DFT results

trigonal ordered Ta0.25Nb0.75Se2 [P-3m1]
functional: rVV10
electronic DOS in a window of about ±0.4 eV centered on the Fermi energy: 0.575 states/eV per atom
formation energy referenced to the P-3m1 phases of TaSe2 and NbSe2: -1.564 meV per atom

orthorhombic CaNi2O5 [Pmmn]
functional: r²SCAN
computed E_gap: 0.00 eV

tetragonal MgZr3Pd12 [P4/mmm], Mg_Pd^0 (site 3 of 5), 32-atom cell
functional: GGA-PBEsol
electronic DOS in a window of about ±0.4 eV centered on the Fermi energy: 0.203 states/eV per atom

(100) orthorhombic Nb3WMo2 surface [Cmmm], 9.0 Å film
functional: r²SCAN+SOC
remark: doubtful: it includes the strain energy of another functional's geometry
surface energy: 2.75 J m-2

(110) tetragonal CoPd3 surface [P4/mmm], 7.6 Å film
functional: SevenNet-l3i5 (machine-learned potential)
surface energy: 1.39 J m-2

tetragonal ordered In0.5Ga0.5Se [P4/mmm]
functional: GGA-PBEsol
electronic DOS in a window of about ±0.4 eV centered on the Fermi energy: 0.367 states/eV per atom

tetragonal LaCrCl5F [I4mm]
functional: GGA-PBEsol
ΔHf: -1.93 eV/atom

orthorhombic GaO (gallium monoxide) [Imm2], (110) facet, 5.8 Å film
functional: r²SCAN+rVV10
remark: doubtful: it includes the strain energy of another functional's geometry
surface energy: 2.21 J m-2

orthorhombic Fe2CoPt3Ni2 [Pmmm], Ru_Fe, 1 in 8
functional: SOGGA
remark: doubtful: it includes the strain energy of another functional's geometry
substitutional energy: 1.10 eV

rhombohedral InGa4Al2As7 [R3m], Al_Ga^0 (site 4 of 4), 42-atom cell, from the pure elements
functional: HSE06
remark: doubtful: it includes the strain energy of another functional's geometry
formation enthalpy: -0.32 eV

LiRuO3 [P21/m], (001) surface, 7.1 Å film
functional: LDA
electron work function: 6.09 eV

orthorhombic NbV5CoRh [Pmm2]
functional: r²SCAN
transverse sound velocity vt of the polycrystalline aggregate: 3.693 km/s
Debye temperature from elastic constants: 515.0 K

hexagonal SnGe5 [P6_3mc], Al_Ge (site 3 of 5), 1 in 40
functional: HSE06
computed energy gap between occupied and unoccupied states: 0.000 eV

monoclinic Cd2Hg2SiGeSe8 [C2]
functional: r²SCAN
formation energy referenced to the I-4 phases of CdHgGeSe4 and CdHgSiSe4: 0.425 meV per atom

Sc4PtAu2Zn [R-3m]
functional: PET-OMat-S (machine-learned potential)
Voigt–Reuss–Hill shear modulus: 31.23 GPa
Hill-averaged Young's modulus: 84.68 GPa
second-order elastic constant C11: 150.8 GPa
second-order elastic constant C12: 83.87 GPa
second-order elastic constant C13: 64.28 GPa
second-order elastic constant C33: 155.5 GPa

(100) monoclinic Mg4NiO5 surface [C2/m], 12.8 Å film
functional: HSE06
ionisation energy: 4.08 eV